molybdenum nickel phosphide (MoNiP) (Pnma), vanadium atom occupying a molybdenum lattice site, sublattice concentration 1/8 by LDA (remark: doubtful: it includes the strain energy of another functional's geometry) => substitutional energy -0.7 eV
Cd7Se2Te5 (R3m), Zn substituting for Cd (site 4 of 7), 1 in 21 by r²SCAN => cell length a 4.536 angstrom, lattice parameter c 77.83 angstrom, ⟨d⟩ from the doped site to its 4 NNs 2.595 angstrom, relative variation of the volume per atom -0.967 %
lithium niobium vanadium sulfide (Li2NbVS4) (Amm2) by MACE-MPA-0 (machine-learned potential) => average volume per atom 16 A^3/atom
Sr2Pd6CuAg3 intermetallic (P-6m2) by PBEsol => density of states N(E) averaged over approximately EF ± 0.4 eV 0.425 states/eV per atom, alloy formation enthalpy from the P6/mmm parent compounds SrPd3Cu2 and SrPd3Ag2 11.89 meV atom⁻¹
Po2S3O (Pn-3m) by rSCAN => density of states N(E) averaged over approximately EF ± 0.4 eV 0.278 states/eV per atom
La3NTeSe (010) (P21/m), 8.4 Å slab by SCAN+rVV10 => density of states N(E) averaged over approximately EF ± 0.2 eV 0.707 states/eV per atom
CdHg2Zn2Se5 (F222), Sb substituting for Se (next to 2 Hg and 2 Zn), 1 in 15 by HSE06 (remark: doubtful: it includes the strain energy of another functional's geometry) => substitutional energy 2.1 eV
LiNbOsSn intermetallic (F-43m), (110) slab, 6.7 Å slab by rev-vdW-DF2 => WF 4.1 eV
GaAl7As4Sb4 (R3), neutral Al_Sb (next to 4 Al), 32-atom supercell, referenced to the pure elements by HSE06 (remark: doubtful: it includes the strain energy of another functional's geometry) => formation energy E_f 2.2 eV
Ca2MgCu3As4 (P-4m2) by HSE06 => density of states N(E) averaged over approximately EF ± 0.4 eV 0.087 states/eV per atom
MnPt5As (P4/mmm) by r²SCAN => average volume per atom 16 A^3/atom
Ag3Cu7 intermetallic (P4/mmm), (110) slab, 4.0 Å slab by HSE12s (remark: doubtful: it includes the strain energy of another functional's geometry) => surface energy 1.0 J/m2
TaNb4CN4 (I4mm) by PBEsol+DMFT => maximum dynamically screened moment of a d shell in the paramagnetic state 0.092 μB, largest instantaneous d-shell moment m_inst 1.626 μB, quasiparticle mass renormalization 1.076
MnFe5Co2 (Cmm2), (010) surface, 5.9 Å film by PBEsol (remark: doubtful) => maximum local spin moment 2.727 μB
V5Cr4Ni intermetallic (P4/mmm), (101) slab, 8.5 Å slab by HISS => WF 3.6 eV
strontium ruthenium gallium nitride (Sr2RuGaN) (P4/mmm), neutral Vac_N, calculated in a cell of 30 atoms by rev-vdW-DF2 => density of states N(E) averaged over approximately EF ± 0.4 eV 0.600 states/eV per atom
OsHCl6 (C2/m) by r²SCAN+rVV10 => calculated width of the largest electronic gap close to EF 0.870 eV, calculated E_gap (HOMO-LUMO) 0.870 eV
Mo3Se3I (R-3) by r²SCAN+SOC => density of states N(E) averaged over approximately EF ± 0.4 eV 0.479 states/eV per atom
Cd2Zn5S6Te (R3m), neutral Vac_Cd (site 2 of 2), calculated in a cell of 42 atoms by HSE06 => calculated width of the largest electronic gap close to EF 1.436 eV, calculated E_gap (HOMO-LUMO) 0.000 eV
B5N3PAs (Imm2), neutral P_As, calculated in a cell of 50 atoms by r²SCAN+D3(BJ) => calculated width of the largest electronic gap close to EF 0.829 eV, calculated E_gap (HOMO-LUMO) 0.829 eV
NiPSe3 (R-3), two-dimensional crystal, layer count 2 by HSE06+D3 (remark: not the ground state) => calculated bandgap 1.7 eV; vs experiment: bulk NiPSe3 (C2/m): optical gap 1.2 eV
Mg3Ga intermetallic (Pm-3m), (111) slab, 12.5 Å slab by PBEsol => calculated bandgap 0.0 eV
Ti2NiPtGe2 (P-4m2) by r²SCAN => Hill-averaged shear modulus GH 78.57 GPa, VRH Young's modulus 202.9 GPa, alloy formation enthalpy from the F-43m parent compounds TiPtGe and TiNiGe 21.06 meV atom⁻¹, Poisson's ratio (Voigt–Reuss–Hill average) 0.291, polycrystalline P-wave velocity 5.617 km s⁻¹, transverse sound velocity vt of the polycrystalline aggregate 3.048 km s⁻¹
CuAl2AsSe2 (I-4m2) by PBEsol => calculated width of the largest electronic gap close to EF 0.677 eV, calculated E_gap (HOMO-LUMO) 0.677 eV